formula, space group, system, method, remark, result
NTi, -, -, WC, -, density of states within about 0.4 eV of the Fermi energy 0.414 states/eV per atom
AlCo₂Ta, Fm-3m, "Fe atom occupying an Al lattice site (Fe_Al), 1 in 8", DFT (r2SCAN), -, cell length a 5.924 Å; average bond length at the dopant site (8 nearest neighbors) 2.532 Å; ΔV/V (per-atom volumes) 0.153 %
CrIr₃, Pm-3m, "(111) surface, 8.7 Å film", BLYP, doubtful: it includes the strain energy of another functional's geometry, E_surf 1.99 J/m2
AlMn₃V₂, P4/mmm, "Ti atom occupying a Mn lattice site (Ti_Mn) (next to 6 Mn and 8 V), 1 in 12", DFT-PBEsol, -, ΔE_sub 0.69 eV